First-principles data

Formula & Symmetry & Case & Functional & Remark & Result \\
\hline
ZnCrPO5 & P-1 & neutral O vacancy (site 1 of 3), 32-atom cell, from the pure elements & r²SCAN+rVV10 & doubtful: it includes the strain energy of another functional's geometry & formation energy E_f 4.75 eV \\
TiSn₂TaSe₈ & C2/m & neutral Sn self-interstitial (Snᵢ), 24-atom cell, from the pure elements & rVV10 & - & formation energy E_f 0.72 eV \\
Pt7Cu & Fm-3m & Sn substituting for Cu, 1 in 4 & r²SCAN+SOC & doubtful & density of electronic states g(E) within roughly 0.4 eV on either side of the Fermi level 1.016 states/eV per atom \\
V₂RhGa & I4/mmm & - & GGA-PBEsol & - & density of electronic states g(E) within roughly 0.4 eV on either side of the Fermi level 0.766 states/eV per atom \\
Ta₂Fe₃Ga(10-10) surface & P6₃/mmc & 8.3 Å film & r²SCAN & - & density of electronic states g(E) within roughly 0.2 eV on either side of the Fermi level 0.802 states/eV per atom; spin polarisation near the Fermi level 16.68 %; maximum local spin moment 3.003 μ_B \\
BeCd₄Se₄S & I-4 & - & r²SCAN & - & hole conductivity effective mass (directional harmonic mean) 0.311 m_e; shear modulus (VRH average) 20.54 GPa; Young's modulus (Voigt–Reuss–Hill average) 55.16 GPa; C11 79.85 GPa; C12 43.67 GPa; C13 50.34 GPa \\
GeSb₄Se₇ & P-3m1 & substitutional I impurity at the Se site (I_Se) (site 1 of 4), 1 in 21 & r²SCAN+rVV10 & - & cell length a 4.048 Å; c 22.73 Å; average bond length at the dopant site (6 nearest neighbors) 3.227 Å; change in cell volume per atom 2.278 % \\
Ba₂PN₃ & P-1 & - & r²SCAN+D3(BJ)-ATM+SOC & - & calculated smallest direct gap 2.323 eV \\
TaPtSe₅ & Cmcm & - & HSE06+D3(BJ) & - & calculated electronic band gap 0.00 eV \\
Ca₃AuSn₃Ge₂ & P31m & neutral vacant Ge site (Va_Ge), 27-atom cell & r²SCAN & - & mean outward NN displacement Δr around the defect -0.005 Å; largest host-atom relaxation distance 0.125 Å \\
La₂Ni₂Ga & C2/c & - & HSE12 & - & calculated electronic band gap 0.00 eV \\
TaTe₅ & Cmcm & 2D form, 2 layers & HSE06+D3(BJ) & - & calculated electronic band gap 0.00 eV \\
Pd₁₀CdGaAs₂ & Pmmm & substitutional Ag impurity at the Pd site (Ag_Pd) (next to 2 As), 5% Ag & DFT-LDA & doubtful: the average over energy may be far from the value at the Fermi level itself, and can even change the other way & density of electronic states g(E) within roughly 0.4 eV on either side of the Fermi level 0.244 states/eV per atom \\
AgTeO₃ & P2₁/m & substitutional Bi impurity at the Te site (Bi_Te) (6-fold site), 1 in 8 & MS0 & doubtful: it includes the strain energy of another functional's geometry & substitutional energy 1.65 eV \\
Nb₂MoNi & P4/mmm & substitutional vanadium impurity at the Nb site, 1 in 16 & HSE & doubtful: the result may have an error that comes from the set-up or the analysis & substitutional energy -0.27 eV \\
SiC₃N₄ & Pm & - & HSE & - & ρ 3.385 g cm⁻³; mean distance to the closest neighbouring atom 1.484 Å; cell length a 4.118 Å; length of lattice vector b 2.479 Å; c 5.773 Å; angle between the a and c axes of the conventional cell 90.34 deg \\